Calculated properties

- Y-substituted β-Ga2O3 (C2/m, Y on Ga sites, Y/(Y+Ga) = 4.17 at.%, 1.6×10²¹ cm⁻³), periodic array of neutral dopants, site beside 6 O, at the undoped r2SCAN lattice, site symmetry m: r2SCAN meta-GGA (remark: not checked against measurements) lattice strain along a if the cell were freed 0.710 %, lattice strain along b if the cell were freed 0.910 %, lattice strain normal to a and b if the cell were freed 0.366 %, Δa/a per unit doping concentration 4.18 Å^3, calculated change in Eg due only to the lattice strain from the dopants -0.157 eV